DFT results

compound	symmetry	case	method	result
ReTiSi	P-62m	uniaxial strain ε = +2% along [0001]	r²SCAN	min. optical phonon freq. at Γ (imag. as negative) 147.6 cm-1
MoS2	-	sheet, +0.8% biaxial strain in its plane	HSE06	electron affinity (EA) 4.21 eV
RuBiO3	R3c	+2.4% uniaxial deformation along [0001], cell otherwise fixed	MACE-MPA-0 (machine-learned potential)	strain energy 2.630 meV per atom; stress along the uniaxial loading direction (positive for tension) 2.732 GPa
SnGeSb2Te5	Cm	(010) in-plane biaxial strain of +1%	PBEsol	cell volume per atom 31.7 Å3/atom